Calculated properties

[r²SCAN] WHf₃N₄ [Pm-3m], non-spin-polarized: incompressibility = 302 GPa
[r2SCAN+rVV10] K3GeTe3 [C2/c]: incompressibility = 13 GPa
[r²SCAN] cadmium metaarsenate (CdAs₂O₆) [P-31m]: incompressibility = 152 GPa
[r2SCAN+U] CaMn2SnO6 [R3]: incompressibility = 148 GPa
[r2SCAN+rVV10] Mg₅O₆H₂ [P-3m1]: incompressibility = 102 GPa
[r²SCAN] Ruddlesden-Popper Mn₂Sr₃O₇: incompressibility = 154 GPa
[r²SCAN] CaSr₂TeO₆ [P2₁/c]: incompressibility = 121 GPa
[r2SCAN+rVV10] dipotassium tetrathiomolybdate (K₂MoS₄) [Pnma]: incompressibility = 20 GPa